First-principles data

Calculations on Hf1 N2 Zr1 (space group P4/mmm) with PBE yield a density of states within about 0.2 eV of the Fermi energy of 0.320 states/eV per atom and a mean Fermi velocity ⟨vF⟩ of 9.808 10⁵ m/s.

With PBEsol, we obtain for Co4 Mo1 Ti1 (space group Pmma) an E_f of -0.17 eV/atom.